First-principles data

At the harmonic transition-state theory on optB88-vdW//rev-vdW-DF2 level, the reaction NCCN* → CCN* + N* on Ru(0001) (remark: the same calculation in rev-vdW-DF2 missed its lab check on barriers) shows a log10 of the forward rate constant in s⁻¹ at 200 °C of 8.1, a log10 of the forward rate constant in s⁻¹ at 300 °C of 8.9, a log10 of the forward rate constant in s⁻¹ at 400 °C of 9.5 and a 300 °C reverse rate constant per site at unit coverages, log10(k/s⁻¹) of -3.4. According to harmonic transition-state theory on optB88-vdW//rev-vdW-DF2, loss of a C atom from CCHCHCHCCHC* to the Rh(211) surface, leaving CHCCHCHCHC* + C* (remark: the same calculation in rev-vdW-DF2 missed its lab check on barriers) has a log10 of the forward rate constant in s⁻¹ at 200 °C of 0.4, a log10 of the forward rate constant in s⁻¹ at 300 °C of 2.7, a log10 of the forward rate constant in s⁻¹ at 400 °C of 4.2 and a 300 °C reverse rate constant per site at unit coverages, log10(k/s⁻¹) of -1.3. At the harmonic transition-state theory on RPBE//rev-vdW-DF2 level, the reaction Mo((CH3)3CN)Cl* → MoCl* + (CH3)3CN* on Mo(110) (remark: the saddle is mainly another motion than the bond's breaking) shows a log10 of the forward rate constant in s⁻¹ at 200 °C of 6.0, a log10 of the forward rate constant in s⁻¹ at 300 °C of 7.1, a log10 of the forward rate constant in s⁻¹ at 400 °C of 7.9 and a 300 °C reverse rate constant per site at unit coverages, log10(k/s⁻¹) of 4.4. According to harmonic transition-state theory on r2SCAN+rVV10//rev-vdW-DF2, conversion of surface-bound cyclo[C(CH)CHCHCHCH] to cyclo[C(C)CHCHCHCH] by O adatoms, with OH* as co-product, on Ir(211) (remark: the same calculation in rev-vdW-DF2 missed its lab check on barriers) has a log10 of the forward rate constant in site⁻¹ s⁻¹ at 200 °C and unit coverages of -0.6, a log10 of the forward rate constant in site⁻¹ s⁻¹ at 300 °C and unit coverages of 1.8, a log10 of the forward rate constant in site⁻¹ s⁻¹ at 400 °C and unit coverages of 3.5 and a 300 °C reverse rate constant per site at unit coverages, log10(k/s⁻¹) of -1.3. According to harmonic transition-state theory on r2SCAN+rVV10//rev-vdW-DF2, CH3CHCH2(ads) → CH3CHCH(ads) + H(ads) on Si-terminated tetragonal MoSi2(112) (remark: the same calculation in rev-vdW-DF2 missed its lab check on barriers; the surface itself rearranges) has a log10 of the forward rate constant in s⁻¹ at 200 °C of 0.8, a log10 of the forward rate constant in s⁻¹ at 300 °C of 2.9, a log10 of the forward rate constant in s⁻¹ at 400 °C of 4.4, a 300 °C reverse rate constant per site at unit coverages, log10(k/s⁻¹) of 1.3 and a log10 γ at 300 °C, γ = reaction probability per gas-surface collision of -2.8. At the harmonic transition-state theory on RPBE//rev-vdW-DF2 level, the reaction SiF* + H* → HF* + Si* on Si/Ti-terminated C54-TiSi2(131) (axes a < b < c) (remark: only an estimate, as no saddle converged) shows a log10 of the forward rate constant in site⁻¹ s⁻¹ at 200 °C and unit coverages of 3.9, a log10 of the forward rate constant in site⁻¹ s⁻¹ at 300 °C and unit coverages of 5.4, a log10 of the forward rate constant in site⁻¹ s⁻¹ at 400 °C and unit coverages of 6.5 and a 300 °C reverse rate constant per site at unit coverages, log10(k/s⁻¹) of 9.6.